{"compound": "amorphous N40O20Si40", "system": "substitutional Zr impurity at the Si site, averaged over sites, E_F = E_VBM, μ_Zr from ω-Zr and μ_Si from elemental Si", "method": "DFT-r2SCAN", "remark": "the same calculation in HSE06 failed its lab check in oxides; a learned potential made the glass", "formation energy (charge +1) [eV]": 0.15, "formation energy (charge 0) [eV]": 0.13, "formation energy (charge -1) [eV]": 3.10}
{"compound": "amorphous InGaZnO4", "system": "interstitial Zn, mean over sites, Fermi level at the valence band's top, against hcp Zn", "method": "DFT-r2SCAN", "remark": "the same calculation in HSE06 failed its lab check; a learned potential made the glass", "formation energy (charge +2) [eV]": -3.63}
{"compound": "amorphous O66.67Zr33.33", "system": "substitutional W impurity at the Zr site, averaged over sites, E_F = E_VBM, chemical potentials from bcc W and ω-Zr", "method": "DFT-r2SCAN", "remark": "the same calculation in HSE06 failed its lab check; a learned potential made the glass", "formation energy (charge +2) [eV]": 0.76, "formation energy (charge +1) [eV]": 3.15, "formation energy (charge 0) [eV]": 6.09, "formation energy (charge -1) [eV]": 9.58}
{"compound": "amorphous O66.67Ti33.33", "system": "interstitial H atom, site mean, ε_F = ε_VBM, chemical potential taken from the total energy of the H2 molecule", "method": "DFT-HSE06", "remark": "this method failed its lab check; a learned potential made the glass", "formation energy (charge +1) [eV]": -3.65}